Calculations on the (110) surface plane of CdGeP2 chalcopyrite (t_film = 8.1 Å) with HSE06@PBE yield a calculated E_gap of 1.51 eV. When bulk CdGeP2 (I-42d) is measured, the band gap is 1.8 eV.

With r2SCAN, we obtain for a neutral vacant magnesium site (VMg) in tetragonal KMgP (space group P4/nmm) (24-atom host supercell, chemical potentials taken from the elemental phases) (remark: doubtful: it includes the strain energy of another functional's geometry) a defect formation energy of 3.77 eV.

With PBE, we obtain for the (110) surface plane of tetragonal RuIr (space group P4/mmm) (t_film = 11.4 Å) a near-Fermi-level density of states (DOS, window half-width ≈ 0.2 eV) of 1.245 states/eV per atom.

With AM05, we obtain for a neutral vacant silicon site (VSi) in monoclinic GeSiO4 (space group P2_1/c) (36-atom host supercell, chemical potentials taken from the elemental phases) (remark: doubtful: it includes the strain energy of another functional's geometry) a defect formation energy of 14.68 eV.

Calculations on rhombohedral Bi2SSeTe (space group R3m) with HSE06@PBE yield a calculated minimum direct band gap of 0.332 eV.

Calculations on monoclinic Nb2W2S7Se (space group Pm) with r2SCAN (remark: doubtful) yield a near-Fermi-level density of states (DOS, window half-width ≈ 0.4 eV) of 0.425 states/eV per atom.

Calculations on trigonal Cs4BaNa7 (space group P-3m1) with PBEsol yield a formation energy of -0.02 eV/atom.

Calculations on a neutral vacant chromium site (Va_Cr) in cubic Sr2CrVO6 (space group Fm-3m) (40-atom host supercell, chemical potentials taken from the elemental phases) with PBE (remark: doubtful) yield a defect formation energy of 4.90 eV.